Calculations on a Cu-for-Zn substitution in GaZnPS (space group Pmn21) with the study of a defect (r²SCAN, against HSE06's band edges, with one trapped carrier's self-interaction removed) yield a defect's formation energy in mid-gap, under the growth that favours it of -0.13 eV.

Calculations on interstitial H in CdZnSn2As4 (space group I-4) with r²SCAN+rVV10, against HSE06's band edges yield a formation energy of interstitial H⁺ at the valence-band top of 1.07 eV.

With HSE06, we obtain for Mg7H12F2 (space group P21/c) a calculated band gap of 5.47 eV.

Calculations on MoCrBi16Sb14Te48 (space group Cm) with r²SCAN+rVV10 yield a formation energy of -0.20 eV per atom.

With HSE06, we obtain for Sr7Pd8AuF48 (space group P-1) a calculated band gap of 2.56 eV.

Calculations on TcLi47O23N (space group Pm) with r2SCAN yield a formation energy of -1.74 eV per atom.

With PBEsol, we obtain for ThSi (space group Fm-3m) a bulk modulus of 94 GPa.

Calculations on Sc4AuZn8Ag3O16 (space group P-3m1) with r2SCAN yield a volume of 12.8 Å³ per atom.

Calculations on MnNiO2 (space group R-3m) with r²SCAN+U yield a largest atomic moment of 4.20 μB, a magnetisation of 0.00 T and a lead of parallel spins over the best other order of -93 meV per magnetic atom.

With r²SCAN+rVV10, we obtain for Rh2BaSb2 (space group Pnma) a net magnetic moment of 0.00 μB per atom.

Calculations on Li2La5Y3Si6O26 (space group P3) with HSE06 yield a calculated band gap of 5.04 eV.

With r2SCAN, we obtain for Sc5Ge2S3 (space group C2/m) a bulk modulus of 92 GPa.

With r2SCAN, we obtain for HgAl4 (space group Cmcm) a volume of 17.9 Å³ per atom.

Calculations on NbNiB (space group Cmcm) with r2SCAN yield a formation energy of -0.59 eV per atom.

In the lab, AlAsO4 (trigonal, P3121) shows a bulk modulus of 36 GPa. Calculations on AlAsO4 (space group P-421m) with r2SCAN yield a bulk modulus of 237 GPa.

Calculations on CaYGa4 (space group P6/mmm) with r2SCAN yield a formation energy of -0.68 eV per atom.